Simulation summary

With r2SCAN+rVV10, we obtain for K4BeP2 in R-3m, No. 166 a net magnetization of 0.00 μB per atom.
With r²SCAN, we obtain for PbAlF5 in P4, No. 75 a net magnetization of 0.00 μB per atom.
With r²SCAN, we obtain for TiRh in Pnma, No. 62 a net magnetization of 0.00 μB per atom.
With r²SCAN, we obtain for InZrSe2 in P-3m1, No. 164 a net magnetization of 0.00 μB per atom.
Calculations on RaAgAu in P-6m2, No. 187 with r²SCAN yield a net magnetization of 0.00 μB per atom.
With r²SCAN, we obtain for Pb2SiO4 in C2, No. 5 a net magnetization of 0.00 μB per atom.
Calculations on NbVRe2 in Fm-3m with PBE yield a net magnetization of 0.00 μB per atom.
Calculations on Cs2NaAs7 in P1, No. 1 with r2SCAN+rVV10 yield a net magnetization of 0.00 μB per atom.
With r²SCAN, we obtain for LiBS4 in C2/c, No. 15 a net magnetization of 0.00 μB per atom.
Calculations on ordered Cs1.5Na0.5Te in Cmcm, No. 63 with PBEsol yield a net magnetization of 0.00 μB per atom.
Calculations on KBaInBr4 in I212121, No. 24 with r2SCAN+rVV10 yield a net magnetization of 0.00 μB per atom.
With r²SCAN, we obtain for K3RhAs in P4/nmm, No. 129 a net magnetization of 0.00 μB per atom.